HSE06-D3(BJ)//r2SCAN+rVV10 run on α-cristobalite SiO2(101) surface with 4.9 NH2 groups per nm², RuO4 adsorbed, 1.63 nm² surface unit cell (remark: not checked against measurements; the slab has a lower form; the surface is metastable, as it has a lower form) finished: ΔE_ads for the molecularly adsorbed state (negative = stable) = -0.46 eV